First-principles data

Formula  Case  Method  Remark  Y 3d5/2 relative binding energy (substrate line set to zero) [eV]
fluorinated bixbyite Y2O3(111) surface (3.1 bridging F/nm²)  surface Y atom (bonded to 3 O and 3 F; 1.3 Å below the surface's top heavy atom)  PBEsol ΔSCF on r2SCAN+rVV10 geometries  its lab check passed, but had no case like this; less sure for a transition metal in a compound  1.03